DFT results

1. Y3Ag4Si4 in Immm: DFT (r2SCAN) ρ 6.36 g/cm3, energy above the convex hull of competing phases 4 meV per atom, cohesive energy 4.40 eV per atom, D(EF) 0.21 per eV per atom
2. half-Heusler HfIrSb in F-43m: DFT (r2SCAN) ρ 13.13 g/cm3, energy above the convex hull of competing phases -276 meV per atom, cohesive energy 6.40 eV per atom
3. Fe3GaH in Pm-3m, no. 221: DFT (r2SCAN) ρ 7.80 g/cm3, energy above the convex hull of competing phases 23 meV per atom, cohesive energy 3.92 eV per atom, D(EF) 0.37 per eV per atom
4. B2 ScRh in Pm-3m: DFT (r2SCAN) ρ 7.42 g/cm3, cohesive energy 5.81 eV per atom, D(EF) 0.272 per eV per atom
5. CrB-type GeY: DFT (r2SCAN) ρ 5.89 g/cm3, D(EF) 0.45 per eV per atom
6. Cl6In2LiSc in Fm-3m, no. 225: r2SCAN+rVV10 ρ 3.36 g/cm3, energy above the convex hull of competing phases 5 meV per atom, cohesive energy 3.74 eV per atom
7. Ac2CaTe3 in Immm, no. 71: r2SCAN+rVV10 ρ 6.84 g/cm3, energy above the convex hull of competing phases 32 meV per atom, cohesive energy 4.69 eV per atom, D(EF) 0.45 per eV per atom
8. VRuAs in F-43m: DFT (r2SCAN) ρ 7.93 g/cm3, energy above the convex hull of competing phases -1 meV per atom, cohesive energy 5.08 eV per atom
9. B4CaMo in Cmmm, no. 65: DFT (r2SCAN) ρ 4.69 g/cm3, cohesive energy 5.81 eV per atom, D(EF) 0.201 per eV per atom
10. Lu2O12P3Rb3 in C2/c, no. 15: DFT (r2SCAN) ρ 4.84 g/cm3, energy above the convex hull of competing phases 56 meV per atom, cohesive energy 5.63 eV per atom
11. B3Ru2 in P63/mmc, no. 194: DFT (r2SCAN) ρ 8.34 g/cm3, energy above the convex hull of competing phases -27 meV per atom, cohesive energy 6.59 eV per atom, D(EF) 0.19 per eV per atom [expt.: density = 8.32 g/cm³ (hexagonal, theoretical density)]
12. SSnTh in I4/mmm, no. 139: DFT (r2SCAN) ρ 8.51 g/cm3, cohesive energy 5.55 eV per atom, D(EF) 0.397 per eV per atom